Nb2WSiGe5 in C2
functional: PET-OMAD-S (machine-learned potential)
volume: 15.3 Å³/atom

La8Bi2AsP3Te2 in C2/m
functional: HSE
calculated band gap: 0.00 eV

Cs3Cl2Br in P-3m1, (10-10) face, 12.8 Å thick
functional: HISS
remark: doubtful: it includes the strain energy of another functional's geometry
surface energy: 0.27 J/m2

KLaFe2O6 (potassium lanthanum iron oxide) in P4/mmm
functional: r2SCAN+rVV10
density of states within about 0.4 eV of the Fermi level: 0.185 states/eV per atom
largest spin moment on one atom: 3.279 μB

Sn2Zr3Se8 in C2/m
functional: GGA-PBEsol
calculated widest gap near the Fermi level: 0.295 eV
calculated gap between filled and empty levels: 0.295 eV

Heusler ZrNi2In in Fm-3m, (110) surface, 4.4 Å film
functional: GGA-PBEsol
density of states within about 0.2 eV of the Fermi level: 1.101 states/eV per atom

BaIr2O6 (barium iridium oxide) in P-31m, neutral V_Ir, 27 atoms per supercell
functional: r²SCAN
mean outward shift of the defect site's first shell of neighbours: 0.346 Å
largest shift of a host atom: 0.440 Å

Zr4GaPN2 in P-6m2, neutral Ga-on-N antisite, 32-atom cell, from the pure elements
functional: r²SCAN
defect formation energy: 5.17 eV

RbAgZnS2 in Cmme, neutral Zn vacancy, 40-atom cell, from the pure elements
functional: PET-OMat-S (machine-learned potential)
defect formation energy: 3.03 eV

BaSr2Ca3 in P4/mmm, Y substituting for Sr, 1 in 8
functional: rev-vdW-DF2
density of states within about 0.4 eV of the Fermi level: 1.491 states/eV per atom

Mg-Y-Sc compound MgYSc4 in P4/mmm, (101) face, 9.6 Å thick
functional: HSE03
calculated band gap: 0.00 eV

ZrTiGe2O8 in Cmm2, Pd_Ge (site 1 of 2), 1 out of 4
functional: RS-DDH
calculated widest gap near the Fermi level: 2.866 eV
calculated gap between filled and empty levels: 2.866 eV

HfTiNi2Si2 in R3m, neutral Si vacancy (4-fold site), 24-atom cell, from the pure elements
functional: HSE
remark: doubtful: it includes the strain energy of another functional's geometry
defect formation energy: 4.75 eV

Ti-In compound Ti8In in I4/mmm, (100) face, 4.4 Å thick
functional: GGA-PBEsol
density of states within about 0.2 eV of the Fermi level: 2.041 states/eV per atom

Ca2CuO3 (calcium copper oxide) in Immm, Bi_Cu, 20% Bi doping
functional: r²SCAN
lattice constant a: 3.300 Å
lattice constant b: 3.811 Å
lattice constant c: 12.45 Å
mean distance from the doped site to its 4 nearest neighbours: 2.152 Å
change in volume per atom: 5.277 %

BaPb2S3 (barium lead sulfide) in P-3m1, P_S (next to 3 Ba and 3 Pb), 16.7% P doping
functional: r2SCANh
calculated widest gap near the Fermi level: 1.060 eV
calculated gap between filled and empty levels: 0.000 eV

Ta-W compound Ta5W in Cmmm
functional: GGA-PBEsol
volume: 17.3 Å³/atom

chalcopyrite AgGaSe2, Cu_Ga, 1 out of 8
functional: PET-OMat-S+D3(BJ) (machine-learned potential)
substitution energy: 1.85 eV

Hf4Zr4Mo3WIr4 in P-43m
functional: GGA-PBEsol
energy of formation: -0.53 eV/atom

KGeF3 in P21/m, (100) face, 13.5 Å thick
functional: r²SCAN
calculated band gap: 3.95 eV

Co2PdNi in P-6m2, (11-20) surface, 5.1 Å film
functional: PET-OMat-S (machine-learned potential)
surface energy: 2.01 J/m2

hexagonal LaH3O3, (0001) face, 7.6 Å thick
functional: r2SCAN+D3(BJ)+SOC
electron affinity: 1.05 eV

Ni-Ag-In-Bi compound Ni2Ag2In5Bi in P3m1, (11-20) face, 4.5 Å thick
functional: DFT-LDA
remark: doubtful
density of states within about 0.2 eV of the Fermi level: 0.528 states/eV per atom

Cs2HfCl5I in I4mm
functional: vdW-DF-cx
remark: doubtful
mean electron mass: 1.72 m_e